Simulation summary

compound  case  method  remark  shortest Fe-Fe internuclear distance in the cluster [Å]  nearest-neighbour distance to surface N [Å]  net Bader charge of the cluster [e]  Hirshfeld net spin population N↑ − N↓ of the cluster [Bohr magnetons]  E_adh (vs. isolated cluster at its as-adsorbed geometry, positive if bound) [eV]
a 4-atom Fe cluster on β-Si3N4(10-10) with 4.5 NH2 and 4.5 NH per nm²  lowest heaped or upright form  r²SCAN+rVV10  an atom lies within the surface  2.29  2.04  0.06  11.9  2.55